r2SCAN meta-GGA predicts that Y2AuGe [P21/m] has a shortest Au–Ge bond length of 2.85 angstrom and a shortest Y–Au bond length of 2.99 angstrom.
r2SCAN meta-GGA predicts that cubic YAl4Sn [F-43m] has a nearest-neighbour Al–Al distance of 2.76 angstrom, a shortest Al–Sn bond length of 3.24 angstrom and a shortest Y–Al bond length of 3.24 angstrom.
r2SCAN meta-GGA gives Ni5Rh4Zn [C2/m] a shortest Ni–Rh bond length of 2.51 angstrom, a nearest-neighbour Ni–Ni distance of 2.54 angstrom and a shortest Rh–Zn bond length of 2.59 angstrom.
r2SCAN meta-GGA predicts that tetragonal V4WFe5 [P4/mmm] has a shortest V–Fe bond length of 2.51 angstrom and a shortest W–Fe bond length of 2.62 angstrom.
r2SCAN meta-GGA predicts that La2Pt2Zn15 [R-3m] has a nearest-neighbour Zn–Zn distance of 2.53 angstrom, a shortest Pt–Zn bond length of 2.70 angstrom and a shortest La–Pt bond length of 3.01 angstrom.
r²SCAN+rVV10 gives orthorhombic Pu2OSeBr2 [Pmc21] a shortest Pu–O bond length of 2.29 angstrom, a shortest Pu–Br bond length of 2.85 angstrom and a shortest Pu–Se bond length of 2.88 angstrom.
r2SCAN meta-GGA gives orthorhombic Ca3Ag3Zn8 [Immm] a nearest-neighbour Zn–Zn distance of 2.56 angstrom, a shortest Ag–Zn bond length of 2.65 angstrom and a shortest Ca–Zn bond length of 3.06 angstrom.
r2SCAN meta-GGA predicts that tetragonal LaCu4Au8 [I4/mmm] has a shortest Cu–Au bond length of 2.65 angstrom, a nearest-neighbour Cu–Cu distance of 2.65 angstrom and a shortest La–Au bond length of 3.11 angstrom.
r2SCAN meta-GGA predicts that orthorhombic Sr2IrPdIn4 [Amm2] has a shortest Ir–In bond length of 2.77 angstrom, a shortest Pd–In bond length of 2.80 angstrom, a shortest Sr–Ir bond length of 3.05 angstrom and a shortest Sr–Pd bond length of 3.05 angstrom.
r2SCAN meta-GGA gives TaCrP [P4/nmm] a shortest Cr–P bond length of 2.40 angstrom and a shortest Ta–P bond length of 2.58 angstrom.
r2SCAN meta-GGA predicts that rhombohedral Ca3Cu2In7 [R-3m] has a shortest Cu–In bond length of 2.68 angstrom, a nearest-neighbour In–In distance of 2.96 angstrom, a shortest Ca–Cu bond length of 3.49 angstrom and a shortest Ca–In bond length of 3.53 angstrom.
r2SCAN meta-GGA gives monoclinic Li4PbPtO6 [C2] a shortest Li–O bond length of 2.01 angstrom, a shortest Pt–O bond length of 2.02 angstrom and a shortest Pb–O bond length of 2.18 angstrom.
r2SCAN meta-GGA predicts that trigonal Y3Ga5TiO14 [P321] has a shortest Ga–O bond length of 1.80 angstrom, a shortest Ti–O bond length of 1.97 angstrom and a shortest Y–O bond length of 2.26 angstrom.
r2SCAN meta-GGA predicts that monoclinic TlYTe2O8 [C2/c] has a shortest Te–O bond length of 1.84 angstrom, a shortest Y–O bond length of 2.20 angstrom and a shortest Tl–O bond length of 2.82 angstrom.
r2SCAN meta-GGA gives orthorhombic BaGdO3 [Imma] a shortest Gd–O bond length of 2.22 angstrom and a shortest Ba–O bond length of 2.69 angstrom.
r2SCAN meta-GGA gives hexagonal RhZn2Al6 [P-62m] a shortest Rh–Al bond length of 2.54 angstrom and a shortest Zn–Al bond length of 2.57 angstrom.
r2SCAN meta-GGA predicts that tetragonal Hf4NiZn3 [P4/mmm] has a shortest Hf–Ni bond length of 2.76 angstrom and a shortest Hf–Zn bond length of 2.83 angstrom.
r²SCAN+U gives CaMn2(P2O7)2 [P1] a shortest P–O bond length of 1.45 angstrom, a shortest Mn–O bond length of 1.85 angstrom and a shortest Ca–O bond length of 2.18 angstrom.
r2SCAN meta-GGA gives orthorhombic MgPdPtAg [Pmmm] a shortest Mg–Pt bond length of 2.78 angstrom and a shortest Pd–Ag bond length of 2.78 angstrom.
r2SCAN meta-GGA predicts that tetragonal La4CoRu3Si4 [P-4m2] has a shortest Co–Si bond length of 2.40 angstrom, a shortest Ru–Si bond length of 2.40 angstrom, a shortest La–Co bond length of 3.08 angstrom and a shortest La–Ru bond length of 3.08 angstrom.
r²SCAN+rVV10 predicts that rhombohedral Sr2NAt [R-3m] has a shortest Sr–N bond length of 2.67 angstrom and a shortest Sr–At bond length of 3.51 angstrom.
r²SCAN+rVV10 gives triclinic C14H8N4S6 [P-1] a shortest C–H bond length of 1.09 angstrom, a shortest C–N bond length of 1.15 angstrom, a nearest-neighbour C–C distance of 1.35 angstrom and a shortest C–S bond length of 1.73 angstrom.
r²SCAN+U predicts that orthorhombic Al2VO5 [Cmcm] has a shortest V–O bond length of 1.81 angstrom and a shortest Al–O bond length of 1.83 angstrom.
r²SCAN+rVV10 gives Ba6Sb3As [P21/c] a shortest Ba–As bond length of 3.19 angstrom and a shortest Ba–Sb bond length of 3.36 angstrom.
r²SCAN+rVV10 predicts that KPdAsS4 [I4/mcm] has a shortest As–S bond length of 2.18 angstrom, a shortest Pd–S bond length of 2.34 angstrom and a shortest K–S bond length of 3.29 angstrom.
r2SCAN meta-GGA gives hexagonal YHTe [P-6m2] a shortest Y–H bond length of 2.31 angstrom and a shortest Y–Te bond length of 3.14 angstrom.
r2SCAN meta-GGA gives tetragonal Mg4ZnSn3 [P4/mmm] a shortest Mg–Zn bond length of 2.86 angstrom and a shortest Mg–Sn bond length of 3.16 angstrom.
r2SCAN meta-GGA gives trigonal BaPtV2O8 [P-3] a shortest V–O bond length of 1.65 angstrom, a shortest Pt–O bond length of 1.98 angstrom and a shortest Ba–O bond length of 2.94 angstrom.
r²SCAN+rVV10 predicts that orthorhombic LaBiSe3 [Pnma] has a shortest Bi–Se bond length of 2.89 angstrom and a shortest La–Se bond length of 3.02 angstrom.
r2SCAN meta-GGA predicts that tetragonal Ta6WRh [I4/mmm] has a shortest Ta–Rh bond length of 2.79 angstrom, a shortest Ta–W bond length of 2.79 angstrom and a nearest-neighbour Ta–Ta distance of 2.82 angstrom.
r2SCAN meta-GGA predicts that tetragonal PuMg2H7 [P41212] has a shortest Mg–H bond length of 1.92 angstrom and a shortest Pu–H bond length of 2.24 angstrom.
r2SCAN meta-GGA predicts that orthorhombic Fe6CoIr [Cmmm] has a shortest Fe–Co bond length of 2.47 angstrom, a nearest-neighbour Fe–Fe distance of 2.49 angstrom and a shortest Fe–Ir bond length of 2.51 angstrom.